Calculated properties

When Cd2Ti4SiC (P2/m) (1/1 superlattice) is calculated with WC (remark: doubtful: it includes the strain energy of another functional's geometry), the formation energy per atom is -0.34 eV atom⁻¹.
We ran DFT-r2SCAN on BaNiRuGe2 (I-4m2) and found that its formation energy per atom is -0.53 eV atom⁻¹.